| Crystal | System | Theory | Remark | Enthalpy at 298 K relative to the separated reactants [kJ/mol] |
|---|---|---|---|---|
| product-side complex on the gas-phase ligand-exchange pathway from Nb(CH₃)Cl₄ + Al(CH₃)₃ to Nb(CH₃)₂Cl₃ + Al(CH₃)₂Cl | singlet | PBE0-D3(BJ)//ωB97X-D3(BJ) | not checked against measurements | -107.6 |
| the reactant complex of the gas-phase protolysis RhCl(PF3)2 + H2O2 → Rh(OOH)(PF3)2 + HCl | singlet | r2SCAN-D4//ωB97X-D3(BJ) | not checked against measurements | -104.0 |
| gas-phase TiHCl₃···BH₃ adduct formed prior to ligand exchange to TiH₂Cl₂ and BH₂Cl | singlet | ωB97M-V//ωB97X-D3(BJ) | not checked against measurements | -170.5 |
| the reactant complex of the gas-phase abstraction PtCl2(CO)2 + GeH3 → PtCl(CO)2 + GeH3Cl | doublet | PBE0-D3(BJ)//ωB97X-D3(BJ) | not checked against measurements; strong spin-orbit coupling is left out | -38.0 |
| gas-phase TaH₂(CH₃O)₃···BH₃ adduct formed prior to ligand exchange to TaH₃(CH₃O)₂ and BH₂OCH₃ | singlet | PW6B95-D3(BJ)//ωB97X-D3(BJ) | not checked against measurements | -183.2 |
| the reactant complex of the gas-phase silylation MoBr4 + SiH2Cl2 → Mo(SiHCl2)Br3 + HBr | triplet | r2SCAN-D4//ωB97X-D3(BJ) | not checked against measurements | -3.3 |
| the reactant complex of the gas-phase oxidative addition RhCl3 + HF → RhHCl3F | singlet | r2SCAN-D4//ωB97X-D3(BJ) | not checked against measurements; a ground state's spin is unsure | -46.2 |
| gas-phase adduct of RhClF₂ with HF preceding protonolysis to RhF₃ and HCl | triplet | PW6B95-D3(BJ)//ωB97X-D3(BJ) | not checked against measurements | -48.3 |
| RC of the gas-phase protolysis Pt(acac)2 + (CH₃)₃CNH₂ -> Pt((CH₃)₃CNH)(acac) + Hacac | singlet; Hacac: acetylacetone (enol), acac: acetylacetonate | ωB97M-V//ωB97X-D3(BJ) | not checked against measurements | -33.5 |
| reactant complex of the gas-phase ligand exchange MoO2(acac)2 + Al(CH3)3 → MoO2(acac)(CH3) + Al(acac)(CH3)2 | singlet; acac: acetylacetonate | PBE0-D3(BJ)//ωB97X-D3(BJ) (ωB97X-V for some structures) | not checked against measurements | -104.6 |
| product-side complex on the gas-phase ligand-exchange pathway from AlH(CH₃)₂ + TiCl₄ to AlH(CH₃)Cl + Ti(CH₃)Cl₃ | singlet | ωB97M-V//ωB97X-D3(BJ) | not checked against measurements | -92.5 |
| reactant complex of the gas-phase ligand exchange TiHCpCl2 + BH3 → TiH2CpCl + BH2Cl | singlet | PBE0-D3(BJ)//ωB97X-D3(BJ) | not checked against measurements | -174.3 |
| pre-reaction complex for the gas-phase abstraction reaction Al(CH₃)₂Cl + O → Al(CH₂)(CH₃)Cl + OH | triplet | ωB97M-V//ωB97X-D3(BJ) | not checked against measurements | -144.0 |
| intermediate of the gas-phase ligand exchange Ru(acac)2(CO)2 + AlCl3 → Ru(acac)Cl(CO)2 + Al(acac)Cl2 | singlet, with both the old and the new bonds; acac: acetylacetonate | PW6B95-D3(BJ)//ωB97X-D3(BJ) | not checked against measurements | -165.2 |
| the reactant complex of the gas-phase abstraction W((CH3)3CN)2(N(CH3)2)2 + H → W((CH3)3CN)2(CH3NCH2)(N(CH3)2) + H2 | doublet | r2SCAN-D4//ωB97X-D3(BJ) | not checked against measurements | -58.0 |
| reactant complex of the gas-phase ligand exchange Ti(N(CH3)2)3Cp + Zn(C2H5)2 → Ti(N(CH3)2)2(C2H5)Cp + Zn(N(CH3)2)(C2H5) | singlet | PBE0-D3(BJ)//ωB97X-D3(BJ) | not checked against measurements | -32.1 |
| the product complex of the gas-phase protolysis Ta(N(CH3)2)5 + CH3OH → Ta(N(CH3)2)4(CH3O) + HN(CH3)2 | singlet | r2SCAN-D4//ωB97X-D3(BJ) | not checked against measurements | -113.7 |
| the product complex of the gas-phase protolysis RuO(OH)2F2 + H2O → RuO(OH)3F + HF | singlet | PW6B95-D3(BJ)//ωB97X-D3(BJ) | not checked against measurements | -50.1 |
| product complex of the gas-phase ligand exchange Cu(iPr-amd) + TiCl4 → CuCl + Ti(iPr-amd)Cl3 | singlet; iPr-amd: N,N'-diisopropylacetamidinate | r2SCAN-D4//ωB97X-D3(BJ) | not checked against measurements | -238.1 |
| initial complex formed between GaF₃ and SiHCl in the gas phase en route to the insertion product Ga(SiHClF)F₂ | singlet | PW6B95-D3(BJ)//ωB97X-D3(BJ) | not checked against measurements | -146.4 |
| gas-phase AlH(CH₃)Cl···BH₃ adduct formed prior to ligand exchange to AlH₂Cl and BH₂CH₃ | singlet | ωB97M-V//ωB97X-D3(BJ) | not checked against measurements | -158.6 |
| the reactant complex of the gas-phase protolysis NbF5 + CH3SH → Nb(CH3S)F4 + HF | singlet | PBE0-D3(BJ)//ωB97X-D3(BJ) | not checked against measurements | -67.1 |
| gas-phase adduct of RhCl₃ with PH₃ preceding protonolysis to Rh(PH₂)Cl₂ and HCl | singlet | PBE0-D3(BJ)//ωB97X-D3(BJ) | not checked against measurements; a ground state's spin is unsure | -191.7 |
| reactant-complex minimum on the gas-phase potential energy surface for the oxidative addition CoCl₂ + CH₃CH₂I → Co(C₂H₅)Cl₂I | quartet | PW6B95-D3(BJ)//ωB97X-D3(BJ) | not checked against measurements | -67.0 |